First-principles data

Formula & Symmetry & Theory & Remark & Result & experiment \\
\hline
Au1 Ca1 Mg1 & No. 62 & r²SCAN & metallic, and in good metals electrons carry most of the heat & Pugh's ratio B/G 2.40; vl 3.70 km/s; transverse sound velocity 1.91 km/s; average elastic wave velocity vm 2.14 km/s; Debye temperature TD 223 K; κL,min 0.51 W m⁻¹ K⁻¹ & - \\
Al4 Cu1 La3 & No. 59 & r²SCAN & - & number of electrons in occupied 3p states per Al atom 2.2; band center ε_3p − EF of occupied Al states -2.14 eV & - \\
Al4 H2 Li1 Na1 O12 Si2 & No. 5 & HSE06 & - & calculated minimum direct band gap 7.26 eV; calculated E_gap with SO coupling 7.23 eV & - \\
Sb2 Si2 Zr5 & No. 64 & r²SCAN & - & N_4d(EF) of Zr in states/(eV·Zr atom) 0.71; N_3p(EF) of Si in states/(eV·Si atom) 0.096; N_5s(EF) of Sb in states/(eV·Sb atom) 0.009; N_5p(EF) of Sb in states/(eV·Sb atom) 0.11 & - \\
Cu2 Si4 Ta1 Ti1 & No. 99 & r²SCAN & - & ε2 at 3 eV excluding the intraband (Drude) term 20; ε2 at 5 eV excluding the intraband (Drude) term 14 & - \\
Ag4 Sn1 Zn2 & No. 139 & r²SCAN & - & cell volume per atom 18.1 A^3/atom & - \\
C10H12O3 & P21 & r2SCAN+rVV10 & - & E(VB) − E(VB−1) 0.00 eV & - \\
Ge1 In3 La3 Rh2 & No. 189 & r²SCAN & - & reflectivity at 450 nm 53 %; reflectivity at 550 nm 54 %; reflectivity at 633 nm 54 %; reflectivity at 650 nm 53 % & - \\
Cl1 Mn1 O3 Sr2 & No. 129 & r2SCAN+U & - & Pugh's ratio B/G 1.53; vl 5.18 km/s; transverse sound velocity 3.07 km/s; average elastic wave velocity vm 3.40 km/s; Debye temperature TD 403 K; κL,min 1.0 W m⁻¹ K⁻¹ & - \\
Br5 K3 Mn1 & No. 140 & r2SCAN+U+rVV10 & - & largest sphere-integrated spin magnetic moment 4.39 Bohr magnetons & - \\
C1 Eu2 O7 Si1 & No. 2 & r²SCAN & - & valence band edge splitting ΔEv between spin channels 0.20 eV; E_CBM(opposite spin) − E_CBM 3.92 eV & - \\
Zn2InVO6 & C2/c & r²SCAN & - & enthalpy of formation -1.95 eV atom⁻¹ & - \\
Y4As2TeSe & P2/m & r2SCAN+rVV10 & - & elastic stiffness constant C46 23.3 GPa & - \\
Cs4Rb3KH8 & R-3m & r2SCAN+rVV10 & - & E(VB) − E(VB−1) 0.05 eV & - \\
Cu1 O4 Pd2 & No. 227 & r2SCAN+U & - & first-neighbor distance r(Cu–O) 2.04 Å; first-neighbor distance r(Pd–O) 2.07 Å & - \\
C1 S3 Te3 Y8 & No. 166 & r2SCAN+rVV10 & - & elastic stiffness constant C11 134 GPa; elastic stiffness constant C12 34.5 GPa; elastic stiffness constant C13 48.0 GPa; elastic stiffness constant C33 122 GPa; elastic stiffness constant C44 54.2 GPa; elastic stiffness constant C14 -18.4 GPa & - \\
Fe1 Mn1 Ni1 S3 & No. 11 & r2SCAN+rVV10 & - & N_3d(EF) of Ni in states/(eV·Ni atom) 0.17; N_3d(EF) of Mn in states/(eV·Mn atom) 0.026; N_3d(EF) of Fe in states/(eV·Fe atom) 0.29; N_3p(EF) of S in states/(eV·S atom) 0.060 & - \\
α-lithium metaborate & - & r²SCAN & - & elastic stiffness constant C11 189 GPa; elastic stiffness constant C12 69.7 GPa; elastic stiffness constant C13 53.8 GPa; elastic stiffness constant C22 278 GPa; elastic stiffness constant C23 25.3 GPa; elastic stiffness constant C33 43.7 GPa & - \\
Ag3VSe4 & P-43m & r2SCAN+rVV10 & - & E(VB) − E(VB−1) 0.00 eV & - \\
Ge1 In2 Y5 & No. 140 & r²SCAN & - & ħω_p 1.62 eV; r.m.s. Fermi speed 1.94 ×10⁵ m/s; ρλ 41.3 ×10⁻¹⁶ Ω m²; minimum plasma energy ħω_p 1.61 eV; largest principal value of ωp 1.62 eV; ρλ product along the best axis 40.4 ×10⁻¹⁶ Ω m² & - \\
germanium telluride (GeTe) & No. 59 & r2SCAN+rVV10 & - & enthalpy of formation -0.02 eV atom⁻¹ & GeTe (R3m): formation enthalpy -0.16912 eV/atom (298 K) \\
La7Ge3 & P63mc & r²SCAN & - & N(EF) 0.45 per eV per atom & - \\
Al8 Ir2 Si1 & No. 12 & r²SCAN & - & number of electrons in occupied 5d states per Ir atom 8.2; band center ε_5d − EF of occupied Ir states -3.67 eV; number of electrons in occupied 3p states per Al atom 2.1; band center ε_3p − EF of occupied Al states -4.54 eV; number of electrons in occupied 3p states per Si atom 2.8; band center ε_3p − EF of occupied Si states -4.10 eV & - \\
sulfuric acid (H2SO4) & No. 14 & r2SCAN+rVV10 shifted to the HSE06 gap & - & index of refraction at 589 nm for light polarized 27° from the c-axis 1.54; index of refraction at 45° to the a-axis for a wavelength of 589 nm 1.59; refractive index n along [010] at λ = 589 nm 1.60 & - \\